Computed values

La3Y3Zn3AlIn2 (Imm2) | MACE-MPA-0 (machine-learned potential) | formation energy: -0.4 eV/atom